Simulation summary

low-density amorphous structure of InGaZnO4 at 4.75 grams per cubic centimetre, Ga atom (bonded to 4 O at 1.82 to 1.98 Å), defect-free, quenched sample 2 / r2SCAN with semicore states (remark: such values missed their lab check; a learned potential made the glass) / quadrupole coupling C_Q of ⁷¹Ga 28.9 MHz
Pt adatom on freestanding h-BN monolayer with one B vacancy and 3 O substituents on its rim / rev-vdW-DF2 on r2SCAN+rVV10 geometries (remark: the same calculation in r2SCAN+rVV10 missed its lab check) / binding energy (at its deepest site, against the free atom, positive if bound) 1.83 eV / energy relative to the free atom (at the transition state for passing through) 0.27 eV / energy relative to an adatom on the pristine sheet (at its deepest site) -0.05 eV / energy relative to an adatom on the pristine sheet (at the transition state for passing through) 2.05 eV
dissociative electron attachment to gas-phase POI yielding O⁻ and PI / B2GP-PLYP-D3(BJ)//ωB97X-D3(BJ) (remark: not checked against measurements) / thermochemical threshold energy at 0 K 4.83 eV
gaseous In(CH2SiMe3)Cl, name: chloro(trimethylsilylmethyl)indium / ωB97M-V//ωB97X-D3(BJ) (remark: not checked against measurements) / adiabatic ionization energy 6.60 eV
bond scission of adsorbed MoO(OH)Br2 that gives MoO2Br2* and H* on molybdenum (321) / harmonic transition-state theory on r2SCAN+rVV10//rev-vdW-DF2 (remark: the same calculation in rev-vdW-DF2 missed its lab check on barriers) / log10 of the forward rate constant in s⁻¹ (200 °C) 8.4 / log10 of the forward rate constant in s⁻¹ (300 °C) 9.2 / log10 of the forward rate constant in s⁻¹ (400 °C) 9.7 / log10 of the backward rate constant in s⁻¹ (300 °C, per site at unit coverages) -1.2
NO on the Co/Si-terminated (100) surface of CoSi / detailed balance with unit sticking on RPBE//rev-vdW-DF2 (remark: the same calculation in rev-vdW-DF2 missed its lab check on binding energies) / log10 of the desorption rate constant in s⁻¹ (200 °C) -5.4 / log10 of the desorption rate constant in s⁻¹ (300 °C) -1.7 / log10 of the desorption rate constant in s⁻¹ (400 °C) 0.9
the reaction Sc(CH3NCH2)(N(CH3)2)* → Sc(N(CH3)2)* + CH3NCH2* on Al/Sc-terminated Al3Sc(111) / RPBE//rev-vdW-DF2 / activation barrier from the adsorbed reactant 1.03 eV
wurtzite AgI, 180° domain wall, (11-20) wall plane, the armchair inversion boundary, at -3% biaxial strain across the polar axis / GGA-PBEsol (remark: not checked against measurements) / change in polarization across the wall 50.4 μC/cm²
O-site N dopant in amorphous InGaZnO (In/Ga/Zn = 1/4/1), at an O site originally bonded to Ga at 1.87 Å, Ga at 2.10 Å, In at 2.18 Å / HSE06 (relaxed in HSE06) (remark: a learned potential made the glass; not checked against measurements, and a related check on crystals missed; the RPA puts such levels lower in energy; one site in one model) / transition level below conduction band (+1/-1) 0.97 eV
Σ5 (310)[001] symmetric tilt grain boundary in rock-salt TiC / r²SCAN / radius of the largest interstitial hole, to the nearest nucleus 2.22 Å
NiAl(110) slab, Al/Ni-terminated, with adsorbed atomic N / rev-vdW-DF2 (remark: this method missed its lab check) / formation energy (against NH3(g) and H2(g)) 0.43 eV
monoclinic HfO2 in No. 14, nickel substitutional on hafnium, net spin 2 μB at charge 0 and 1 μB at charge -1 / DD-r2SCAN (remark: the spin is unsure; a lower electronic state was found; such values missed their lab check) / vertical emission energy if radiative (electron capture at charge 0) 3.66 eV / vertical photoionization energy (electron release from charge -1) 6.37 eV
cod adsorbed on Si-terminated PtSi(011) (axes b < a < c), cod: 1,5-cyclooctadiene / rev-vdW-DF2 / zero-point energy change on adsorption 0.03 eV / net Bader charge on the adsorbate -1.07 e / work function change on adsorption (one adsorbate per 1.58 nm²) -0.41 eV / highest harmonic wavenumber of the adsorbate 3058 cm-1
amorphous-phase AlOF, ligand transfer F* + AlCl(CH3)2 → CH3* + AlFCl(CH3), which hands CH3 to a top Al atom (originally bonded to 4 F and 2 O), 1.39 nm² cell / HSE06-D3(BJ)//r2SCAN+rVV10 (remark: r2SCAN+rVV10 missed its lab check on barriers; a higher saddle may lie on the way; a lower path may exist; one site of one small amorphous model; the barrier may be largely the molecule's release from another site; the starting site has a lower form) / transition-state energy (relative to the separated reactants) 0.25 eV / reverse barrier (from the adsorbed products) 2.22 eV / overall barrier (largest rise from any state to a later one, desorption included) 2.23 eV
layer-ordered wurtzite AlN with Sc on 25% of cation sites, filling one basal plane after the next adjacent one, stress-free, Al36Sc12N48 cell / HSE06 (remark: the same calculation in r2SCAN+rVV10 missed its lab check) / optical permittivity perpendicular to c 4.70 / optical permittivity along c 4.67
a-SiO2, surface OH number density = 4.1 per nm², etch step (*O)2SiF2 + HF(g) + HF(g) → (*O)SiF3 + *OH + HF(g) (HF breaking the Si-O back bond, with a second HF as the proton's relay), at a site where one Si atom starts bonded to F at 1.58, F at 1.58, O at 1.59, O at 1.61 Å, 1.45 nm² cell / ωB97M-V//r2SCAN+rVV10 with a CCSD(T) cluster correction (remark: r2SCAN+rVV10 missed its lab check on barriers; one patch of a glass that a learned potential made; one site of one small amorphous model; the reference surface relaxed to a lower form; the surface is metastable, as it has a lower form) / activation barrier (from the adsorbed state) 1.07 eV / transition-state energy (relative to the separated reactants) 0.09 eV / reverse barrier (from the adsorbed products) 0.99 eV
cubic Si in No. 227, cleavage through a sheet of interstitial F in the (111) plane, 1.95 F per nm² or 1 per 4 primitive cells of the plane, neutral cell, cut between atomic planes 2.36 Å apart / r²SCAN / rigid separation energy (rigidly separated, far apart) 2.423 J/m²
orthorhombic SiZr in No. 63, 0.2 at.% excess Zr / PBEsol + transition-state theory with r2SCAN vibrations (remark: the same calculation in r2SCAN missed its lab check on diffusion in compounds; a lower path may exist) / Arrhenius activation energy at 300 °C of the net-transport (not tracer) diffusivity of Si (along a) 4.08 eV / log10 of the net-transport (not tracer) diffusivity of Si in cm²/s at 100 °C (along a) -57.1 / log10 of the net-transport (not tracer) diffusivity of Si in cm²/s at 300 °C (along a) -37.9 / log10 of the net-transport (not tracer) diffusivity of Si in cm²/s at 400 °C (along a) -32.5
gaseous B(CF3), name: (trifluoromethyl)boron / binary-encounter-Bethe (BEB) theory on Hartree-Fock orbitals with an ωB97M-V threshold (remark: not checked against measurements) / total electron-impact ionization cross section at 12 eV 0.199 Å² / total electron-impact ionization cross section at 15 eV 0.563 Å² / total electron-impact ionization cross section at 20 eV 1.17 Å² / total electron-impact ionization cross section at 30 eV 2.86 Å² / total electron-impact ionization cross section at 50 eV 4.81 Å² / total electron-impact ionization cross section at 70 eV 5.61 Å²
bond scission of adsorbed WCl6 that gives WCl5* and Cl* on tungsten (110) / r2SCAN+rVV10//rev-vdW-DF2 (remark: this method puts whole depositions too far uphill) / reaction energy (each species adsorbed separately) -4.12 eV
a-WO3 with 4.1 OH/nm² (W native oxide model), inhibitor layer of (dimethylamino)trimethylsilane (bound by SiMe3(NMe2) + H* → SiC3H9* + C2H7N), 1.46 nm² cell / rev-vdW-DF2//r2SCAN+rVV10 (remark: r2SCAN+rVV10 missed its lab check on layers' densities and losses; one patch of a glass that a learned potential made; sensitive to the site) / reaction energy per added molecule (from 0 to 0.7 per nm²) -1.14 eV / reaction energy per added molecule (from 0.7 to 1.4 per nm²) -0.99 eV / reaction energy per added molecule (from 1.4 to 2 per nm²) -0.91 eV / reaction energy per added molecule (from 2 to 2.7 per nm²) -0.44 eV / reaction energy per added molecule (from 2.7 to 3.4 per nm²) 0.92 eV
orthorhombic La3Ni4Si4 in No. 71, r2SCAN structure, axes a < b < c / r2SCAN+SOC / product ρλ of resistivity and mean free path (constant mean free path, along a) 12.6 ×10⁻¹⁶ Ω m² / product ρλ of resistivity and mean free path (constant mean free path, along b) 15.1 ×10⁻¹⁶ Ω m² / product ρλ of resistivity and mean free path (constant mean free path, along c) 24.6 ×10⁻¹⁶ Ω m² / product ρλ of resistivity and mean free path (constant mean free path, from the conductivity's mean over directions) 16.1 ×10⁻¹⁶ Ω m²
aqueous conversion of [Cu(C2H6O7P2)(H2O)3] (square pyramidal, doublet, ligand bound by 2 phosphoryl O, protonated at alcohol O and phosphoryl O ×2) to [Cu(C2H6O7P2)(H2O)4] (octahedral, doublet, ligand bound by 2 phosphoryl O, protonated at alcohol O and phosphoryl O ×2), balanced by liquid water; ligand, in any protonation state: 1-hydroxyethane-1,1-diphosphonate / ωB97M-V/SMD//B3LYP-D4 with no outer waters (remark: not checked against measurements) / standard Gibbs energy change at 25 °C 6.0 kJ/mol
gaseous Fe(nacnac)3, nacnac: N,N'-dimethyl-2,4-pentanediiminato / PBE0-D3(BJ) (remark: a ground state's spin is unsure) / energy of the sextet relative to the doublet -11.5 kJ/mol / energy of the quartet relative to the doublet 32.6 kJ/mol